First-principles data

hafnon (HfSiO4), yttrium–hydrogen complex (Y_{Hf}–H_{i}), charge -1, spin 1/2, about C1 symmetry, nucleus: O with 1 Si at 1.65 Å and 2 Hf at 2.13 to 2.20 Å, 2.11 Å from the atom with the most spin / DD-PBE0 on HSE06 geometries (remark: this charge is never the stable one) / ¹⁷O isotropic hyperfine coupling constant: -33.3 MHz / axial component of the ¹⁷O hyperfine tensor, (A∥ − A_iso)/2: -9.07 MHz / integrated spin magnetization in the atom's Voronoi volume: 0.050 electrons
lithium- and silicon-codoped wurtzite GaN, with 4.17% and 8.33% of cation sites occupied, respectively, stress-free, single Ga42Si4Li2N48 special quasirandom structure, collective polarization reversal through the hexagonal-BN-like intermediate / HSE06 on r2SCAN+rVV10 geometries (remark: not checked against measurements) / energy barrier for polarization reversal: 468.6 meV per formula unit
adsorbate-free cubic-phase TaN(100) with structural distortion, surface Ta atom (bonded to 5 N, and to N of the adsorbate; 0.6 Å below the adsorbate-free surface's top heavy atom) beside intact adsorbed HNMe2, at a coverage of 0.65/nm² / PBEsol ΔSCF on r2SCAN+rVV10 geometries (remark: its lab check passed, but had no case like this; the thin slab distorts; the surface is metastable, as it has a lower form; the slab is probably too thin, so it may be 0.4 eV off) / XPS chemical shift of Ta 4f7/2 from the substrate component: -0.15 eV
Zn adatom on a free-standing 1T-HfS2 monolayer with a nearest-neighbour S divacancy across the layer, one vacancy in the top and one in the bottom face, at the site with the largest binding energy / r2SCAN+rVV10 / out-of-plane distance from the centre plane of the sheet: 1.81 angstrom / electrons lost by Zn according to Bader charge analysis: -0.06 e / nearest-neighbour Zn–Hf distance: 2.93 angstrom
MgO, technetium at the magnesium position (Tc_{Mg}), total spin moment of 3 μB in the +2 charge state and 2 μB in the +1 charge state / HSE06 (remark: such energies were too low in their lab check) / vertical PL energy, conduction band electron captured by the defect at q = +2: 2.43 eV / vertical optical transition energy for electron ionization at q = +1: 4.79 eV / vertical luminescence energy for valence-band hole capture, initial defect charge +1: 1.75 eV / Franck-Condon photoionization energy for hole release from charge +2: 4.11 eV
amorphous In-Ga-O with In:Ga = 1:2, O atom (neighbours Ga at 1.79 Å (which has 4 O), Ga at 1.89 Å (5 O), Ga at 2.00 Å (6 O)), defect-free, melt-quenched sample 2, broadened by 1 eV, energy scale aligned to the experimental peak of ZnO / r2SCAN with half a core hole (remark: such values missed their lab check; a learned potential made the glass) / onset energy of the oxygen K-edge NEXAFS spectrum at the 0.25 Mb level: 533.20 eV / center of gravity of the O K-edge absorption from 528 to 548 eV: 539.30 eV / energy of the 1st of 4 peaks in the oxygen K-edge X-ray absorption spectrum: 535.0 eV / energy position of oxygen K-edge XANES peak 2 of 4: 538.1 eV / E_peak (O K-edge absorption, peak 3 of 4): 540.9 eV / O K-edge XAS peak position (4th of 4 peaks): 545.5 eV
perfect crystal of fcc Ag, tensile test along the (111) normal at 0 K with fixed in-plane lattice parameters and no shear, slip prevented by using the smallest cell, tension taken as positive / RPBE / normal stress σn (ε = 0%): -0.1 GPa / normal stress σn (ε = 3%): 3.0 GPa / normal stress σn (ε = 6%): 5.4 GPa / normal stress σn (ε = 9%): 7.1 GPa / normal stress σn (ε = 12%): 8.3 GPa / normal stress σn (ε = 15%): 9.0 GPa
YAG (Al5Y3O12) in No. 230, lithium at the yttrium position (Li_{Y}) / DD-RSH-CAM / emission linewidth at 300 K for electron capture by the -1 charge state: 0.83 eV
amorphous Al2O3/amorphous In3GaZn2O8 heterostructure, Al atom (bonded to 3 O at 1.81 to 1.84 Å and 1 Al at 2.77 Å; 1.5 Å from the defect's centre; 2.0 Å into the amorphous Al2O3 from the interface) at an O vacancy (charge 0; 2.1 Å into the amorphous Al2O3 from the interface) in a stack / HSE06 ΔSCF (remark: atoms' shifts narrowly missed their lab check; one small model of the interface; the frozen core made Al's shifts 12% off in test molecules) / Al 2p chemical shift relative to the same atom in the absence of the defect: -0.37 eV
the aqueous cleavage of the Si-Si bond of SiH3-SiH3 (a cluster model of silicon) by F⁻, 6 further explicit waters, etchant at 1 mol/L, associative path / r2SCAN-D4/SMD//B3LYP-D4 (remark: this method missed its lab check; no saddle was found, so a constrained structure stands in for it) / free energy of the Si–Si cleavage transition state TS2 at 25 °C relative to the reactants at infinite separation: 92.8 kJ mol⁻¹ / free-energy change at 25 °C on going from the isolated reactants to the third transition state (formation of the Si-O bond): 91.9 kJ mol⁻¹
clean Ir(111), surface Ir atom (bonded to 9 Ir, and to N of the adsorbate; 0.1 Å above the adsorbate-free surface's top heavy atom) beside reacted SiH2(NHtBu)2 (split into C8H20N2Si (on Ir) and 2 × H (on Ir)), at a coverage of 0.63/nm² / RPBE ΔSCF on r2SCAN+rVV10 geometries (remark: its lab check passed, but had no case like this; other products may be lower) / Ir 4f7/2 core-level binding energy relative to EF (calibrated against one experimental peak): 60.62 eV / XPS chemical shift of Ir 4f7/2 from the substrate component: -0.18 eV
rutile TiO2 in P42/mnm, Mg on Ti's site next to Mg on Ti's site, charge -1, spin 1/2, about C1 symmetry, nucleus: Mg with 6 O at 1.98 to 2.25 Å, part of the defect, 2.96 Å from the atom with the most spin / DD-PBE0 on HSE06 geometries (remark: this charge is never the stable one) / ²⁵Mg nuclear quadrupole coupling constant: 8.36 MHz / integrated spin magnetization in the atom's Voronoi volume: 0.008 electrons
Si(100)-(2×1):F with one F per dimer atom, etch step (*Si)2(*SiF)SiF + CF2(g) → (*Si)(*SiF)SiF-CF2-*Si (CF2 inserting into the Si-Si back bond), 1.18 nm² surface cell / HSE06-D3(BJ)//r2SCAN+rVV10 (remark: its k-points omit Γ, so the gap may be too wide) / calculated pre-reaction bandgap of the thin slab with surface states: 1.88 eV / highest occupied level of the slab relative to the vacuum level before reaction: -7.13 eV / energy of the lowest unoccupied state of the initial slab, referenced to vacuum: -5.25 eV / calculated thin-slab energy gap at the reaction saddle point, taking surface states into account: 1.72 eV / calculated post-reaction thin-slab bandgap (products adsorbed, surface states included): 2.02 eV
near-interfacial germanium vacancy in a SiO2/Si0.5Ge0.5 heterostructure ((001) orientation, Si0.5Ge0.5 strained to match Si), 6.4 Å from interface 1 on the Si0.5Ge0.5 side, at a site with 2 Ge and 2 Si nearest neighbours / HISS (remark: one site in one model; one charge is only metastable; a nearby site is lower; a lower state of another sort isn't counted; the same calculation in HSE06 missed its lab check) / E(+1/0) − EV, with EV of Si0.5Ge0.5: -0.14 eV / E(-2/-3) − EV, with EV of Si0.5Ge0.5: 1.23 eV
H-covered AlN(0001), reaction GaH(g) → GaH* (adsorption of a growth species), H on three top atoms in four, 1.00 nm² cell / HSE06-D3(BJ)//r2SCAN+rVV10 (remark: not checked against measurements) / adsorption energy (negative values indicate binding): -2.97 eV
SiC in No. 186, Ta substituting for Si at the 90° Si-core basal Shockley partial, 4H polytype, Burgers vector 1/3⟨1-100⟩, line along ⟨11-20⟩, glide plane (0001), core structure: glide set, with the double-period reconstruction, one defect per 12.3 Å of line / r2SCAN / dNN(Ta), bulk, q = +1: 2.02 angstrom / Löwdin charge of Ta in the bulk, charge state +1: 1.27 e
the reaction Cu(acac)2* → Cu(CH3C(O)CHC(CH2)O)(acac)* + H* on Al-terminated θ-CuAl2(001) precovered with 1.6 CH3CH(CH2)CH3 per nm², 1.83 nm² cell, acac: acetylacetonate / rev-vdW-DF2 (remark: the surface itself rearranges; counts from the reactant's rearranged layer) / dTS(C-H), breaking bond: 1.71 angstrom / magnitude of the TS imaginary frequency with the slab atoms held fixed: 882 cm-1 / q_Bader(ads) at the TS: -4.37 e / ZPE correction to the forward barrier: -0.18 eV
Zn-for-Al substitution at a threefold Al bonded to three N, close to the interface between Si3N4 and the polar faces of Al0.25Ga0.75N, 0.7 Å into Al0.25Ga0.75N from its metal-face (0001) plane, which forms interface 1 with Si3N4 / HSE06 (remark: one site in one model; shallow levels aren't counted) / sole stable charge state within the Al0.25Ga0.75N band gap: 0.00 e
gaseous MnMe(CO)3, name: tricarbonyl(methyl)manganese / binary-encounter-Bethe (BEB) theory on G0W0 levels//ωB97X-D3(BJ) (remark: not checked against measurements; a ground state's spin is unsure) / total electron-impact ionization cross section Q_ion(10 eV): 0.340 Å² / total electron-impact ionization cross section Q_ion(12 eV): 0.957 Å² / total electron-impact ionization cross section Q_ion(15 eV): 1.98 Å² / total electron-impact ionization cross section Q_ion(20 eV): 4.95 Å² / total electron-impact ionization cross section Q_ion(30 eV): 10.0 Å² / total electron-impact ionization cross section Q_ion(50 eV): 14.6 Å²
aqueous conversion of [AsO3(H3SiO4)]²⁻ (tetrahedral, singlet, ligand bound by 1 O, protonated at O ×3) to [AsO2(H2SiO4)(OH)]²⁻ (tetrahedral, singlet, ligand bound by 1 O, protonated at O ×2), balanced by liquid water; ligand, in any protonation state: silicate / ωB97M-V/SMD//B3LYP-D4 with no outer waters (remark: not checked against measurements) / standard Gibbs energy change at 25 °C: 0.4 kJ mol⁻¹
8-formula-unit perovskite CaTiO3 cell containing 1 In and 1 Nb in place of Ti atoms, lowest-energy configuration found, zero stress, space group P1, pseudocubic axes with a ≤ b ≤ c / r2SCAN+rVV10 (remark: not checked against measurements) / lattice parameter a: 3.837 angstrom / unit-cell edge length b: 3.855 angstrom / c-axis length: 3.863 angstrom / formula unit volume Vfu: 57.13 Å³ / average bond angle at the anions bridging octahedra: 151.7 ° / largest absolute difference between a cell angle and 90°: 1.3 °
bare monoclinic HfO2(-111), Co atom (in C12H10Co2O6; bonded to 6 C and Co) of reacted dicobalt hexacarbonyl tert-butylacetylene (rearranged), coverage 0.76 per nm² / r2SCAN+rVV10 (remark: other products may be lower) / shortest Co–C bond length: 1.74 angstrom / largest bonded Co–C distance: 2.19 angstrom / bonded Co–Co distance: 2.44 angstrom / perpendicular height above the outermost heavy atom of the adsorbate-free substrate: 3.0 angstrom
the aqueous equilibrium [TiO(H2O)5]²⁺ + C2H8O7P2 ⇌ [Ti(C2H8O7P2)(OH)2(H2O)2]²⁺ + 2 H2O, ligand, in any protonation state: 1-hydroxyethane-1,1-diphosphonate / PBE0-D3(BJ)/SMD//B3LYP-D4 with 12 explicit outer waters (remark: not checked against measurements, and ωB97M-V/SMD's mean absolute error on binding constants is 2.5 log units; a species often fell apart among outer waters) / base-10 logarithm of the equilibrium constant at 25 °C: 6.8
α-quartz SiO2, interstitial fluorine atom (F_{i}), overall spin moment 0 μB when the defect charge is +1, 1 μB when it is 0, metastable arrangement when it is 0 / r2SCAN (remark: the same atoms are lower as another defect; such energies were too low in their lab check) / vertical PL energy, conduction band electron captured by the defect at q = +1: 2.57 eV / Franck-Condon photoionization energy for hole release from charge +1: 4.04 eV